{"formula": "an intermediate of the gas-phase protolysis Ru(C2H5)Cp(CO)2 + H2O2 → Ru(OOH)Cp(CO)2 + C2H6", "case": "singlet, in which the incoming O or N is bound to a CO's carbon", "xc": "PW6B95-D3(BJ)//ωB97X-D3(BJ)", "remark": "not checked against measurements", "ΔH_298 with respect to the isolated reactants [kJ/mol]": 19.5}
{"formula": "the reactant complex of the gas-phase oxidative addition Rh(EtCp)(CO) + HBr → RhH(EtCp)Br(CO)", "case": "singlet", "xc": "PW6B95-D3(BJ)//ωB97X-D3(BJ)", "remark": "not checked against measurements", "ΔH_298 with respect to the isolated reactants [kJ/mol]": -70.6}
{"formula": "reactant-side complex (gas-phase ligand exchange, HfF₄ + In(CH₃)₃ → Hf(CH₃)F₃ + In(CH₃)₂F)", "case": "calculated as a singlet", "xc": "PBE0-D3(BJ)//ωB97X-D3(BJ)", "remark": "not checked against measurements", "ΔH_298 with respect to the isolated reactants [kJ/mol]": -30.8}
{"formula": "initial complex formed between Ta(CH₃)₃Cl₂ and N₂H₄ in the gas phase before protolytic cleavage to Ta(NH₂NH)(CH₃)₂Cl₂ and CH₄", "case": "calculated as a singlet", "xc": "ωB97M-V//ωB97X-D3(BJ)", "remark": "not checked against measurements", "ΔH_298 with respect to the isolated reactants [kJ/mol]": -65.3}
{"formula": "product complex of the gas-phase ligand exchange Rh(Me-amd)(CO)2 + Si2H6 → RhH(CO)2 + CH3NC(CH3)N(CH3)SiH2SiH3", "case": "singlet; Me-amd: N,N'-dimethylacetamidinate", "xc": "PBE0-D3(BJ)//ωB97X-D3(BJ)", "remark": "not checked against measurements", "ΔH_298 with respect to the isolated reactants [kJ/mol]": -45.3}
{"formula": "pre-reactive complex of the abstraction Ta(CH₃O)₅ + H → Ta(CH₃O)₄(HCHO) + H₂ in the gas phase", "case": "total electron spin 1/2", "xc": "r2SCAN-D4//ωB97X-D3(BJ)", "remark": "not checked against measurements", "ΔH_298 with respect to the isolated reactants [kJ/mol]": -1.4}
{"formula": "reactant-side complex (gas-phase ligand exchange, TiHI₃ + AlH₃ → TiH₂I₂ + AlH₂I)", "case": "calculated as a singlet", "xc": "PBE0-D3(BJ)//ωB97X-D3(BJ)", "remark": "not checked against measurements", "ΔH_298 with respect to the isolated reactants [kJ/mol]": -157.3}
{"formula": "pre-reactive complex in the gas-phase reaction of Ti(CH₃)Cl₃ with HN(CH₃)₂ forming Ti(N(CH₃)₂)Cl₃ and CH₄", "case": "calculated as a singlet", "xc": "ωB97M-V//ωB97X-D3(BJ)", "remark": "not checked against measurements", "ΔH_298 with respect to the isolated reactants [kJ/mol]": -72.5}
{"formula": "the reactant complex of the gas-phase ligand exchange Ru(CH3)Cp(CO)2 + Al(CH3)3 → Ru(CH3)2(CO)2 + Al(CH3)2Cp", "case": "singlet", "xc": "ωB97M-V//ωB97X-D3(BJ)", "remark": "not checked against measurements", "ΔH_298 with respect to the isolated reactants [kJ/mol]": -36.2}
{"formula": "the reactant complex of the gas-phase abstraction Mo(PhMe)2 + CH3 → Mo(cyclo[C(CH2)CHCHCHCHCH])(PhMe) + CH4", "case": "doublet", "xc": "PBE0-D3(BJ)//ωB97X-D3(BJ)", "remark": "not checked against measurements", "ΔH_298 with respect to the isolated reactants [kJ/mol]": -5.9}
{"formula": "the product complex of the gas-phase protolysis Sb(N(CH3)2)3 + HI → Sb(N(CH3)2)2I + HN(CH3)2", "case": "singlet", "xc": "ωB97M-V//ωB97X-D3(BJ)", "remark": "not checked against measurements", "ΔH_298 with respect to the isolated reactants [kJ/mol]": -127.3}
{"formula": "ScCl₃···Si₂Cl₆ precursor complex on the gas-phase silylation pathway to Sc(SiCl₃)Cl₂ + SiCl₄", "case": "calculated as a singlet", "xc": "PW6B95-D3(BJ)//ωB97X-D3(BJ)", "remark": "not checked against measurements", "ΔH_298 with respect to the isolated reactants [kJ/mol]": -61.8}